Calculated properties

We ran PBEsol + Landauer transport on the bcc Mo(110) / C11b WSi2(110) junction (layers listed bottom to top, 10:4 commensurate supercell, up to 0.7% strain, close-packed directions misaligned by 5° between successive crystals) (remark: the same calculation in r2SCAN missed its lab check on sharp joins of pure metals; an idealized interface; sensitive to the cell, as the crystal has few channels; a lower structure may exist) and found that its RA product is 8.29 fΩ m², its electron reflection coefficient R (mean), bottom Mo side incidence is 93.3 %, its R̄ (incident from the upper WSi2) is 41.0 % and its Landauer conductance per unit area is 0.08096 ×10¹⁵ S/m².